First-principles data

| crystal | symmetry | case | theory | result |
|---|---|---|---|---|
| orthorhombic CoAg2Cu | #25 | ε_biax = +3% in the (001) plane | EAM (force field) | mean atomic volume 15.0 A^3/atom |
| BaCaHf2O6 | Pm | +2.25% uniaxial strain along [010] | HSE06@PBE | calculated minimum direct energy gap 5.544 eV |